Computed values

formula & system & theory & remark & ¹⁷O quadrupolar coupling constant C_Q [MHz] \\
\hline
a-InGaZnO4 model prepared by cooling at 3 K/ps & O atom (bonded to 1 In, 1 Ga and 1 Zn; 3.55 Å from the defect) at an O vacancy (charge +2; the missing O was bonded to 2 Ga and 1 Zn; nearest metals Ga at 1.9 Å, Zn at 1.9 Å, Ga at 2.0 Å, Zn at 3.2 Å and Zn at 3.3 Å) & LAK on r2SCAN geometries & such values missed their lab check; a learned potential made the glass & 4.50 \\